r²SCAN gives NaMnO2 [C2/c] a formation enthalpy of -2.04 eV atom⁻¹.
PBE predicts that Bi2MnS4 [P-1] has a magnetization M of 0.00 μB/atom.
vdW-DF-cx predicts that LiSmS2 [R-3m] has an average volume per atom of 21.0 Å³ per atom.
PBE gives RbAlO2 [Fd-3m] a formation enthalpy of -2.49 eV atom⁻¹.
r2SCAN+rVV10 predicts that Ta3PoI7 [P3m1] has a formation enthalpy of -0.50 eV atom⁻¹.
HSE06 gives NaYBe2F8 [I-4] an average volume per atom of 10.7 Å³ per atom.
PBE gives Sm3O3I2Cl [Cmme] a formation enthalpy of -2.81 eV atom⁻¹.
r2SCAN+U predicts that 2H-BaCoO3 [P63/mmc] has an energy difference ΔE = E(AFM) − E(FM) with both states in the same structure of -0.2 meV per magnetic atom, a Δ(E_AFM − E_FM) per +1% volumetric strain of -0.01 meV per magnetic atom, a ratio of local moment magnitudes in the ferromagnetic state to those in the antiferromagnetic state of 1.00, a volume change on going from antiparallel to parallel spin order of 0.00 %, a magnitude of the shift in the ferromagnetic stabilization energy relative to antiparallel order for a 1% larger cell volume of 0.01 meV per magnetic atom and an absolute volumetric strain at which the two magnetic states would have equal energy of 16.2 %.
r²SCAN gives HfTiN2 [R-3m] a ρ of 9.95 g cm⁻³, an atomization energy per atom of 7.05 eV atom⁻¹ and an electronic DOS g(E_F) of 0.39 per eV per atom.
r²SCAN gives Rb7La2Co3 [R-3m] a magnetization M of 0.27 μB/atom.
r²SCAN predicts that FeOsSi2 [P4/mmm] has a maximum magnetic moment on an individual atom of 0.61 μ_B, a saturation magnetisation μ_0M_s of 0.00 T, an absolute spin polarisation at the Fermi level of 0.0 % and an energy change from FM to the most stable non-FM ordering of -13 meV per magnetic atom.
r²SCAN gives Gd2Ru5Ga9 [I4/mmm] a ρ of 9.47 g cm⁻³, an atomization energy per atom of 4.62 eV atom⁻¹ and an electronic DOS g(E_F) of 0.21 per eV per atom.
r2SCAN+rVV10 gives Li2SiTeO6 [C2] a formation enthalpy of -2.10 eV atom⁻¹.
HSEsol predicts that CsAlTeS [Ima2] has a magnetization M of 0.00 μB/atom.
r²SCAN gives KLi6TaO6 [R-3m] a ρ of 4.27 g cm⁻³, an energy relative to the most stable decomposition products of -41 meV per atom and an atomization energy per atom of 4.91 eV atom⁻¹.
r2SCAN+U gives HfVO3 [R3c] a formation enthalpy of -3.16 eV atom⁻¹.
r2SCAN+rVV10 gives Rb5Pb2Cr4O8 [Cm] (remark: the magnetic order is undecided) a magnetization M of 0.42 μB/atom.
r²SCAN gives TlBa2SbO6 [P-3m1] a ρ of 7.47 g cm⁻³, an energy relative to the most stable decomposition products of 43 meV per atom and an atomization energy per atom of 4.64 eV atom⁻¹.
r²SCAN gives Ni6Be3Si [P4/mmm] an average volume per atom of 9.4 Å³ per atom.
PBE gives LaIrCuGe2 [P4/nmm] an average volume per atom of 19.0 Å³ per atom.
LDA predicts that LiNi5Si2 [P4/mmm] has an average volume per atom of 10.0 Å³ per atom.
r²SCAN predicts that AgTaO3 [R-3c] has an ε_∞ (r2SCAN) of 5.95.
r²SCAN predicts that Co3CrO4(OH)4 [P212121] has a magnetization M of 0.00 μB/atom.
r²SCAN predicts that Sr4ZnRe2O12 [R-3m] has an average volume per atom of 12.5 Å³ per atom.